Simulation summary

With LAK + Boltzmann transport, we obtain for C/Ir(100) (fcc Ir) at 7.6 C atoms/nm² after random deposition and annealing (2-sample average, 118 Å² lateral cell) (remark: the same calculation in r2SCAN missed its lab check) a diffuseness 1 - p of electron scattering (share of drift momentum lost, 0 if specular) of 0.685 and an added resistivity times thickness per surface of a thick film of 5.14 μΩ cm nm. Calculations on Pmmn Cu3Al(100) with a flat, clean surface (92 Å² surface cell, with the a axis shorter than b) with LAK + Boltzmann transport (remark: the same calculation in r2SCAN missed its lab check on pure metals) yield a diffuseness 1 - p of electron scattering (share of drift momentum lost, 0 if specular) of 0.104, an added resistivity times thickness per surface of a thick film (averaged over current directions) of 1.83 μΩ cm nm, an added resistivity times thickness per surface of a thick film (current along [001]) of 1.45 μΩ cm nm, an added resistivity times thickness per surface of a thick film (current along [010]) of 2.22 μΩ cm nm, a diffuseness 1 - p of electron scattering (share of drift momentum lost, 0 if specular) (before relaxation) of 0.103 and an added resistivity times thickness per surface of a thick film (if it were fully diffuse) of 17.66 μΩ cm nm. With PBEsol + Boltzmann transport, we obtain for Al-terminated CsCl-type RuAl(100) with one adsorbed F atom per cell (142 Å² surface cell) (remark: the same calculation in r2SCAN missed its lab check on pure metals; a wider cell would probably scatter more) a diffuseness 1 - p of electron scattering (share of drift momentum lost, 0 if specular) of 0.022, an added resistivity times thickness per surface of a thick film of 0.19 μΩ cm nm, a diffuse-scattering cross-section per defect of 1.3 Å² and a rise in resistivity times thickness over the clean surface's, scaled to one defect per nm² of 0.11 μΩ cm nm. With PBEsol + Boltzmann transport, we obtain for Cl/Cu(100) (fcc Cu) at 3.9 Cl atoms/nm² after random deposition and annealing (2-sample average, 102 Å² lateral cell) (remark: the same calculation in r2SCAN missed its lab check; the samples are probably one ordered structure) a diffuseness 1 - p of electron scattering (share of drift momentum lost, 0 if specular) of 0.540 and an added resistivity times thickness per surface of a thick film of 6.19 μΩ cm nm. With PBEsol + Boltzmann transport, we obtain for a slab of NiAl(110) (CsCl prototype) topped by a thin Ru layer that was melted and then quenched (surface cell of 93 Å², layer of 34 atoms/nm², ensemble average over 2 samples) (remark: the same calculation in r2SCAN missed its lab check on pure metals; a learned potential made the layer; so thin a layer can crystallize, which makes the result depend on the cell; the samples are probably one ordered structure) a diffuseness 1 - p of electron scattering (share of drift momentum lost, 0 if specular) of 0.512, an added resistivity times thickness per surface of a thick film (averaged over current directions) of 7.05 μΩ cm nm, an added resistivity times thickness per surface of a thick film (current along [001]) of 4.52 μΩ cm nm and an added resistivity times thickness per surface of a thick film (current along [1-10]) of 9.61 μΩ cm nm. With r²SCAN + Boltzmann transport, we obtain for Ni-terminated δ-Ni2Si(001) with a flat, clean surface (cut leaving the top layer 0.64 Å over a (Si) layer, smallest surface repeat unit) (remark: this method missed its lab check on pure metals) a diffuseness 1 - p of electron scattering (share of drift momentum lost, 0 if specular) of 0.178, an added resistivity times thickness per surface of a thick film (averaged over current directions) of 3.24 μΩ cm nm, an added resistivity times thickness per surface of a thick film (current along [010]) of 3.82 μΩ cm nm, an added resistivity times thickness per surface of a thick film (current along [100]) of 2.65 μΩ cm nm, a diffuseness 1 - p of electron scattering (share of drift momentum lost, 0 if specular) (before relaxation) of 0.166 and an added resistivity times thickness per surface of a thick film (if it were fully diffuse) of 18.21 μΩ cm nm. Calculations on CsCl-type NiAl(110) with one adsorbed S atom per cell (93 Å² surface cell) with LAK + Boltzmann transport (remark: the same calculation in r2SCAN missed its lab check on pure metals) yield a diffuseness 1 - p of electron scattering (share of drift momentum lost, 0 if specular) of 0.539, an added resistivity times thickness per surface of a thick film (averaged over current directions) of 7.49 μΩ cm nm, an added resistivity times thickness per surface of a thick film (current along [001]) of 5.97 μΩ cm nm, an added resistivity times thickness per surface of a thick film (current along [1-10]) of 9.02 μΩ cm nm, a diffuse-scattering cross-section per defect of 29.0 Å² and a rise in resistivity times thickness over the clean surface's, scaled to one defect per nm² of 4.04 μΩ cm nm. Calculations on body-centred cubic tungsten (100) surface carrying one fluorine adatom per surface cell (surface unit cell of area 161 Å²) with LAK + Boltzmann transport (remark: the same calculation in r2SCAN missed its lab check; the bare face reconstructs in this cell) yield a diffuseness 1 - p of electron scattering (share of drift momentum lost, 0 if specular) of 0.502, an added resistivity times thickness per surface of a thick film of 11.51 μΩ cm nm, a diffuse-scattering cross-section per defect of 22.5 Å² and a rise in resistivity times thickness over the clean surface's, scaled to one defect per nm² of 5.16 μΩ cm nm. Calculations on Si-terminated fluorite CoSi2(111) with one adsorbed N atom per cell (cut with its top layer 0.77 Å above the next (Co) layer, 147 Å² surface cell) with PBEsol + Boltzmann transport (remark: the same calculation in r2SCAN missed its lab check on pure metals) yield a diffuseness 1 - p of electron scattering (share of drift momentum lost, 0 if specular) of 0.742, an added resistivity times thickness per surface of a thick film of 13.79 μΩ cm nm, a diffuse-scattering cross-section per defect of 59.9 Å² and a rise in resistivity times thickness over the clean surface's, scaled to one defect per nm² of 11.13 μΩ cm nm. With PBEsol + Boltzmann transport, we obtain for F-covered bcc Mo(110) (8.0 F/nm², random deposition followed by annealing) (2-sample average, 112 Å² lateral cell) (remark: the same calculation in r2SCAN missed its lab check) a diffuseness 1 - p of electron scattering (share of drift momentum lost, 0 if specular) of 0.583, an added resistivity times thickness per surface of a thick film (averaged over current directions) of 5.98 μΩ cm nm, an added resistivity times thickness per surface of a thick film (current along [001]) of 6.59 μΩ cm nm and an added resistivity times thickness per surface of a thick film (current along [1-10]) of 5.37 μΩ cm nm. With LAK + Boltzmann transport, we obtain for CsCl-type IrAl(110) under a thin melt-quenched Si3N4 layer (layer of 47 atoms per nm², mean of 2 samples, 101 Å² surface cell) (remark: the same calculation in r2SCAN missed its lab check on pure metals; a learned potential made the layer; a wider cell would probably scatter more) a diffuseness 1 - p of electron scattering (share of drift momentum lost, 0 if specular) of 0.452, an added resistivity times thickness per surface of a thick film (averaged over current directions) of 22.06 μΩ cm nm, an added resistivity times thickness per surface of a thick film (current along [001]) of 13.74 μΩ cm nm and an added resistivity times thickness per surface of a thick film (current along [1-10]) of 30.65 μΩ cm nm. Calculations on hcp Ru(10-10) roughened by 0.75 monolayer of its own atoms on random lattice sites (mean of 2 samples, cut with its top layer 0.78 Å above the next, 92 Å² surface cell) with PBEsol + Boltzmann transport (remark: the same calculation in r2SCAN missed its lab check) yield a diffuseness 1 - p of electron scattering (share of drift momentum lost, 0 if specular) of 0.810, an added resistivity times thickness per surface of a thick film (averaged over current directions) of 5.50 μΩ cm nm, an added resistivity times thickness per surface of a thick film (current along [1-210]) of 7.51 μΩ cm nm and an added resistivity times thickness per surface of a thick film (current along [0001]) of 3.49 μΩ cm nm.